DFT results

crystal  symmetry  system  method  remark  result
Al₂InPAs₂  I-4m2, #119  under 3 GPa  MS2  -  volume per atom 22.8 Å³/atom
AlAgMg₂S₄  I-42m, #121  -  GW (G0W0 from r²SCAN)  -  calculated band gap 3.97 eV
NbZrN  P4/nmm  on the lattice of NbMoN  r²SCAN  -  DOS within ~0.2 eV of E_F 0.665 states/eV per atom; directionally averaged bare plasma frequency 5.288 eV; in-plane Drude plasma frequency 5.918 eV; ρ_0λ averaged over transport directions 8.079 10⁻¹⁶ Ω m²; ρ_0λ within the basal plane 6.732 10⁻¹⁶ Ω m²; out-of-plane (c-axis) ρλ product 13.46 10⁻¹⁶ Ω m²
TiCu₂BaS₃Se  P1, #1  -  PET-MAD-S 1.6 (machine-learned potential)  -  bulk modulus 46 GPa
MoSi2-type AlAu₂  I4/mmm, #139  -  SOGGA  without LO-TO splitting  maximum zone-center phonon frequency (no LO-TO splitting) 211 cm⁻¹
SnHfS₂Se₂  P-3m1, #164  -1.5% biaxial strain parallel to (0001)  r²SCAN+D3(BJ)  -  calculated min. direct gap 1.474 eV
ordered GaP₀.₈Sb₀.₂  R3m, #160  under 4.5 GPa  PET-MAD-S 1.6 (machine-learned potential)  without LO-TO splitting  maximum zone-center phonon frequency (no LO-TO splitting) 408 cm⁻¹
ZnCo₄  I4/m, #87  -  PET-OMat-S (machine-learned potential)  -  lowest optical phonon frequency at Γ (imaginary shown as negative) 166.8 cm⁻¹
rock-salt indium monoselenide  Fm-3m, #225  +1.5% biaxial strain parallel to (001)  r²SCAN  -  lowest optical phonon frequency at Γ (imaginary shown as negative) 69.09 cm⁻¹
PdCaSi  P4/nmm, #129  -  PBEsol  -  DOS within ~0.2 eV of E_F 0.598 states/eV per atom; Hill-averaged shear modulus G_H 36.69 GPa; Young's modulus (Voigt–Reuss–Hill average) 93.82 GPa; elastic tensor component C11 126.7 GPa; elastic tensor component C12 30.37 GPa; elastic tensor component C13 52.90 GPa
Hf4CN3  Cmmm  -  PET-OMAD-S (machine-learned potential)  -  bulk modulus 258 GPa
Zn₆Ru  Fm-3m, #225  -  HSE06  doubtful: it includes the strain energy of another functional's geometry  formation energy from the elements -0.16 eV atom⁻¹
ZrSc₂CuO  P4/mmm, #123  -  MS2  -  formation energy from the elements -1.24 eV atom⁻¹
Pt₂TiS₃Se₃  Cm, #8  -2.25% biaxial strain parallel to (001)  HSE06+D3(BJ)  -  calculated min. direct gap 1.144 eV
FeAgNaBr₄  P2/m, #10  -  HISS  -  net magnetic moment μ 0.57 Bohr magnetons per atom
ordered RhCd₀.₅Hg₁.₅  Cmmm, #65  +3% uniaxial deformation along [010], cell otherwise fixed  PBEsol  -  lowest optical phonon frequency at Γ (imaginary shown as negative) 55.03 cm⁻¹